Computed values

HSE06 hybrid DFT run on RbTiSe₂, (001) film, ≈8-Å-thick layer with the outermost Se substituted by S, indices in the ordered crystal's lattice basis finished: ionization potential (IP) = 4.6 eV
HISS run on Heusler ScPd₂In finished: DOS near E_F (about ±0.2 eV) = 0.376 states/eV per atom, Fermi-surface average of v_F = 8.650 10⁵ m/s
r2SCAN meta-GGA run on MgMnBi₂S₄Br₂ in C2/m, neutral antisite bromine on the sulfur sublattice (Br_S) (3-fold site), periodic cell with 30 atoms (remark: not the ground state) finished: maximum local spin moment = 4.466 Bohr magnetons
r2SCAN meta-GGA run on KNaEuNbO₅ in P4/nmm finished: maximum local spin moment = 5.898 Bohr magnetons
r2SCAN meta-GGA run on Li2Nb2Se3S in P3m1, Ti substituting for Nb (next to 3 S and 3 Se), 1 in 8 finished: cell parameter a = 3.493 Å, c = 13.34 Å, ⟨d_NN⟩ (dopant site, 6-fold coordination) = 2.543 Å, volumetric strain based on volume per atom = 0.028 %
HSE06+D3(BJ) run on Hf2Zr2NbS10 in P-3m1, neutral S vacancy (site 3 of 5), 45-atom cell, from the pure elements (remark: doubtful: it includes the strain energy of another functional's geometry) finished: energy of formation = 4.9 eV
DFT (PBEsol) run on KLiCd₃O₄ in Cm finished: bulk modulus = 73 GPa
r2SCAN meta-GGA run on HfNb₂Cr₂N₅ in R3m finished: cell parameter a = 3.073 Å, c = 37.50 Å
SevenNet-l3i5 (machine-learned potential) run on CrIr5 in P-62m, (10-10) surface, 4.1 Å film finished: γ_surf = 3.1 J m⁻²
HSE06 hybrid DFT run on LaYPS in R3m finished: DOS near E_F (about ±0.2 eV) = 0.292 states/eV per atom, Fermi-surface average of v_F = 8.042 10⁵ m/s
HLE17 run on ZrSn₃S₇Se in Pm, sheet, number of layers: 2 finished: ionization potential (IP) = 7.8 eV
r2SCAN meta-GGA run on Hf₂AlB₆ in P6/mmm, (101̄0) facet, 9.2 Å slab finished: average distance from each atom to its closest neighbor = 1.967 Å, slab thickness d between the centres of the outermost atoms = 7.856 Å, shortest interatomic distance = 1.680 Å
PET-OMAD-S (machine-learned potential) run on AuCu in I41/amd, (100) surface, 11.3 Å film finished: γ_surf = 1.5 J m⁻²
MS-B86bl run on Nb3Ru in Cmcm, (001) surface, 6.8 Å film finished: DOS near E_F (about ±0.2 eV) = 0.975 states/eV per atom
HSE06 hybrid DFT run on SrCaSn2O6 in Pmn21 finished: cell parameter a = 7.978 Å, unit-cell edge length b = 5.710 Å, c = 5.612 Å
SevenNet-l3i5 (machine-learned potential) run on Ru₃Co₃Ni₂Al₄ in P2/m finished: average volume per atom = 12 Å^3/atom
r2SCAN meta-GGA run on TaIrNiZn in I4̄m2, iron atom occupying an iridium lattice site (Fe_Ir), 1 of 8 replaced finished: DOS near E_F (about ±0.4 eV) = 0.377 states/eV per atom
r2SCAN meta-GGA run on CsC₂O₂ in C2/m, nitrogen atom occupying a carbon lattice site (N_C), 1 of 16 replaced finished: computed maximum gap around the Fermi energy = 1.234 eV, computed E_gap (HOMO-LUMO) = 1.234 eV
DFT (PBEsol) run on Rb₂PdF₃Cl in Amm2, neutral chlorine vacancy defect (v_Cl), periodic cell with 28 atoms finished: computed maximum gap around the Fermi energy = 1.451 eV, computed E_gap (HOMO-LUMO) = 0.863 eV
r2SCAN+rVV10 run on Fe₃Co₄Ge₂ in P3̄m1, indium atom occupying a germanium lattice site (In_Ge), 1 of 8 replaced finished: DOS near E_F (about ±0.4 eV) = 0.382 states/eV per atom, spin polarisation in the vicinity of the Fermi level = -21.58 %, net spin magnetic moment per cell = 58.93 Bohr magnetons, maximum local spin moment = 3.108 Bohr magnetons
r2SCAN+D3(BJ)-ATM run on ZrV2Te6, P substituting for Te (next to 2 V and 1 Zr) in a sheet, 1 in 18 finished: DOS near E_F (about ±0.4 eV) = 0.479 states/eV per atom, maximum local spin moment = 1.725 Bohr magnetons
TM run on CdSnAsSb in I212121 (remark: doubtful: it includes the strain energy of another functional's geometry) finished: enthalpy of formation = 0.0 eV per atom
HSE06 hybrid DFT run on Cd7STe6 in R3m, neutral Te vacancy (site 3 of 6), 42-atom cell finished: computed maximum gap around the Fermi energy = 1.136 eV, computed E_gap (HOMO-LUMO) = 1.136 eV
HSE06 hybrid DFT run on YAgS₂ in C2, (100) facet, 13.3 Å slab finished: computed direct band gap = 2.734 eV